Compound & Symmetry & Functional & Harmonic mean of the directional hole effective masses [mₑ] \\
\hline
Fr3TeSe & P-6 & r²SCAN+rVV10 & 1.135 \\